DFT results

Formula, Symmetry, System, Functional, Remark, E_f [eV]
As2SSe2, P-1, "neutral S_As defect (next to 3 Se), 50-atom cell, from the pure elements", r2SCAN+D3(BJ), doubtful: it includes the strain energy of another functional's geometry, 0.89
In5AlP4As2, Pm, "neutral P-on-As antisite (next to 2 Al and 2 In), 24-atom cell, from the pure elements", SCAN, doubtful: it includes the strain energy of another functional's geometry, -0.07
Y2NiAl8, P4/mmm, "neutral Al_i defect, 33-atom cell, from the pure elements", hybrid DFT (HSE06), doubtful: it includes the strain energy of another functional's geometry, 1.52
Fe6CoGe, R-3m, "neutral Ge_Co defect, 32-atom cell, from the pure elements", PET-OMat-S (machine-learned potential), -, -0.10